DFT (r2SCAN) gives a neutral Ge-on-Si antisite (site 1 of 5) in SiGe (P1) (30-atom cell, Si-rich) (remark: doubtful: it includes the strain energy of another functional's geometry) a formation energy of -0.02 eV. DFT-PBEsol gives a neutral Ge vacancy in GeSiO₄ (P2₁/c) (36-atom supercell, elemental reference states) a formation energy of 11.19 eV.